When RaErAuSe3 (Cmcm, #63) is calculated with r²SCAN+rVV10, the ρ is 8.51 g cm⁻³ and the formation energy with respect to competing phases is 11 meV per atom.
We ran HSE06 hybrid DFT on Nd3NS3 (Pnma) and found that its ρ is 5.56 g cm⁻³ and its formation energy with respect to competing phases is -4 meV per atom.
We ran r2SCAN meta-GGA on kesterite CuZn2InS4 and found that its ρ is 4.46 g cm⁻³, its formation energy with respect to competing phases is 4 meV per atom and its E_coh per atom is 3.43 eV/atom.
When Ga7Ti8AsF48 (P-1, #2) is calculated with r²SCAN+U, the ρ is 3.80 g cm⁻³ and the formation energy with respect to competing phases is 28 meV per atom.
When SrCaSn (Pnma, #62) is calculated with r²SCAN+rVV10, the ρ is 3.96 g cm⁻³, the formation energy with respect to competing phases is -36 meV per atom and the E_coh per atom is 3.36 eV/atom.
When TlLa5Se8 (I-4, #82) is calculated with r²SCAN+rVV10, the ρ is 6.67 g cm⁻³, the formation energy with respect to competing phases is -8 meV per atom and the E_coh per atom is 5.37 eV/atom. As measured, TlLa5Se8 (Th3P4 type, I-43d) has a density of 6.64 g/cm³ (X-ray).
When Na2SiTeO6 (R3, #146) is calculated with r2SCAN meta-GGA, the ρ is 4.35 g cm⁻³, the formation energy with respect to competing phases is 24 meV per atom and the E_coh per atom is 4.59 eV/atom.
When scheelite-type praseodymium arsenate is calculated with r2SCAN meta-GGA, the ρ is 5.97 g cm⁻³ and the formation energy with respect to competing phases is -226 meV per atom.
We ran r²SCAN+U on ZrMoO4 (P2/c, #13) and found that its ρ is 5.76 g cm⁻³ and its formation energy with respect to competing phases is 75 meV per atom.
When SrAgSb (P63/mmc, #194) is calculated with r2SCAN meta-GGA, the ρ is 6.14 g cm⁻³, the formation energy with respect to competing phases is -98 meV per atom and the E_coh per atom is 3.28 eV/atom.
We ran r2SCAN meta-GGA on Ra5YO6 (C2/m, #12) and found that its ρ is 8.54 g cm⁻³, its formation energy with respect to competing phases is 68 meV per atom, its E_coh per atom is 5.02 eV/atom and its total density of states (TDOS) at EF is 0.18 per eV per atom.
When Mg3PtAl3Ge2 (P-62m, #189) is calculated with r2SCAN meta-GGA, the ρ is 5.21 g cm⁻³, the formation energy with respect to competing phases is 6 meV per atom, the E_coh per atom is 3.76 eV/atom and the total density of states (TDOS) at EF is 0.18 per eV per atom.
When MnCr2O4 (Fd-3m) is calculated with r²SCAN+rVV10, the ρ is 5.02 g cm⁻³, the formation energy with respect to competing phases is -35 meV per atom and the E_coh per atom is 5.59 eV/atom. Measurements on MnCr2O4 (Fd-3m) find a density of 4.952 g/cm³ (spinel, X-ray).
We ran r²SCAN+U on Mn24SnSi7O32F16 (Cm, #8) and found that its ρ is 4.16 g cm⁻³ and its formation energy with respect to competing phases is 17 meV per atom.
When Pt15B16As (Cm, #8) (NSP calculation) is calculated with r2SCAN meta-GGA, the ρ is 13.87 g cm⁻³, the E_coh per atom is 5.97 eV/atom and the total density of states (TDOS) at EF is 0.184 per eV per atom.
We ran r2SCAN meta-GGA on ScOsB2 (Pnma) and found that its ρ is 9.47 g cm⁻³, its formation energy with respect to competing phases is -22 meV per atom, its E_coh per atom is 6.87 eV/atom and its total density of states (TDOS) at EF is 0.32 per eV per atom.
We ran r²SCAN+rVV10 on Ba3Zn4 (Cmcm, #63) and found that its ρ is 5.35 g cm⁻³, its formation energy with respect to competing phases is 35 meV per atom, its E_coh per atom is 2.08 eV/atom and its total density of states (TDOS) at EF is 0.70 per eV per atom.
When CaAg2Se2 (P-3m1) is calculated with r²SCAN+rVV10, the ρ is 6.05 g cm⁻³, the formation energy with respect to competing phases is 25 meV per atom and the E_coh per atom is 3.78 eV/atom.
When Ir2In3 (P-3m1, #164) is calculated with r2SCAN meta-GGA, the ρ is 12.46 g cm⁻³, the formation energy with respect to competing phases is 24 meV per atom, the E_coh per atom is 4.52 eV/atom and the total density of states (TDOS) at EF is 0.61 per eV per atom.
When Al8C5N (R-3m) is calculated with r2SCAN meta-GGA, the ρ is 2.98 g cm⁻³, the formation energy with respect to competing phases is 207 meV per atom, the E_coh per atom is 5.32 eV/atom and the total density of states (TDOS) at EF is 0.11 per eV per atom.
When Ni6AlGe (Fm-3m, #225) is calculated with r2SCAN meta-GGA, the ρ is 8.53 g cm⁻³, the formation energy with respect to competing phases is 9 meV per atom, the E_coh per atom is 4.75 eV/atom and the total density of states (TDOS) at EF is 0.65 per eV per atom.
When La2NCl (R-3m) is calculated with r2SCAN meta-GGA, the ρ is 6.17 g cm⁻³, the formation energy with respect to competing phases is -36 meV per atom, the E_coh per atom is 5.34 eV/atom and the total density of states (TDOS) at EF is 0.26 per eV per atom.
When Bi4As2Se3 (P-3m1) is calculated with r²SCAN+D4, the ρ is 7.80 g cm⁻³, the formation energy with respect to competing phases is 25 meV per atom and the total density of states (TDOS) at EF is 0.08 per eV per atom.
When In2TeSe (P-6m2, #187) is calculated with r2SCAN meta-GGA, the ρ is 5.33 g cm⁻³, the formation energy with respect to competing phases is 20 meV per atom and the E_coh per atom is 2.96 eV/atom.
When W2Mo3 (I4/mmm, #139) is calculated with r2SCAN meta-GGA, the ρ is 13.83 g cm⁻³, the formation energy with respect to competing phases is 4 meV per atom, the E_coh per atom is 6.57 eV/atom and the total density of states (TDOS) at EF is 0.50 per eV per atom.
When CrFe2B4 (Immm) is calculated with r2SCAN meta-GGA, the ρ is 6.24 g cm⁻³, the formation energy with respect to competing phases is 10 meV per atom, the E_coh per atom is 5.66 eV/atom and the total density of states (TDOS) at EF is 0.29 per eV per atom.
When AgCd2InS4 (Pmn21, #31) is calculated with r2SCAN meta-GGA, the ρ is 4.77 g cm⁻³, the formation energy with respect to competing phases is 1 meV per atom and the E_coh per atom is 3.10 eV/atom.
When Heusler Rh2MnSn (Fm-3m) is calculated with r2SCAN meta-GGA, the ρ is 10.31 g cm⁻³, the formation energy with respect to competing phases is -82 meV per atom, the E_coh per atom is 4.94 eV/atom and the total density of states (TDOS) at EF is 0.29 per eV per atom.
When Nb4PTe4 (Pbam, #55) is calculated with r2SCAN meta-GGA, the ρ is 6.05 g cm⁻³, the formation energy with respect to competing phases is -58 meV per atom, the E_coh per atom is 4.98 eV/atom and the total density of states (TDOS) at EF is 0.32 per eV per atom.
When Ti2BN (Cmcm) is calculated with r2SCAN meta-GGA, the ρ is 4.96 g cm⁻³, the formation energy with respect to competing phases is 19 meV per atom, the E_coh per atom is 6.53 eV/atom and the total density of states (TDOS) at EF is 0.34 per eV per atom.
When SrNi2BiSb (P21/m, #11) is calculated with r2SCAN meta-GGA, the ρ is 8.22 g cm⁻³, the formation energy with respect to competing phases is 60 meV per atom, the E_coh per atom is 3.64 eV/atom and the total density of states (TDOS) at EF is 0.55 per eV per atom.
When orthorhombic beta-lithium aluminate is calculated with r2SCAN meta-GGA, the ρ is 2.72 g cm⁻³, the formation energy with respect to competing phases is 6 meV per atom and the E_coh per atom is 5.67 eV/atom. In experiments on it, the density is 2.685 g/cm³ (β, orthorhombic).